Calculations on Cd2ZnTe3 in P63mc with r2SCAN (remark: doubtful: it includes the strain energy of another functional's geometry) yield an energy relative to the P3m1 ordering with 33% unlike pairs of -0.038 meV atom⁻¹. Calculations on MgZnO2 in P3m1 (P3m1 order with 50% unlike pairs) with PBE yield an energy relative to the P3m1 ordering with 33% unlike pairs of -2.752 meV atom⁻¹.